Simulation summary

MnN2O2 (space group P-3m1) | HSE | theoretical band-gap energy: 3.50 eV
Ba10N4SeS3 (space group P1) | PET-OMAD-S (machine-learned potential) | G_VRH: 14.43 GPa | Young's modulus (Voigt–Reuss–Hill average): 38.03 GPa | Poisson's ratio (Voigt–Reuss–Hill average): 0.318 | longitudinal wave speed cL in a polycrystal: 3.310 km s⁻¹ | polycrystalline shear wave velocity: 1.712 km s⁻¹ | Debye temperature from elastic constants: 183.5 K
FrLiHgSe2 (space group I-4m2, no. 119) | GGA-PBEsol | effective mass of electrons: 0.10 m₀
Cu5AgSe (space group P4/mmm, no. 123) | HSE | theoretical band-gap energy: 0.00 eV
MnS6F2 (space group C2/m, no. 12) | r2SCAN+rVV10 (remark: doubtful) | harmonic mean of the directional hole effective masses: 1.818 m₀
Ag2HfSO6 (space group Fm-3m) | r²SCAN | cell volume per atom: 10.4 Å3/atom
PdAg2Cu3Sn6 (space group P3m1, no. 156) | PET-OMat-S (machine-learned potential) | formation energy from the elements: -0.09 eV per atom
Ga4Se3S (space group P63mc) | r2SCAN+D3(BJ) | cell volume per atom: 23.7 Å3/atom
Nb5Rh (space group C2/m, no. 12) | MACE-MPA-0 (machine-learned potential) | cell volume per atom: 17.4 Å3/atom
Cu2CdSiSe4 (space group Ama2) | MACE-MPA-0 (machine-learned potential) | softest optical mode frequency at q = 0 (negative if unstable): -80.60 cm^-1
Ru6PtPd (space group Fm-3m, no. 225) | r²SCAN | formation energy from the elements: 0.15 eV per atom
Cu2CoSe3 (space group Pmmn, no. 59) | HSE | theoretical band-gap energy: 0.00 eV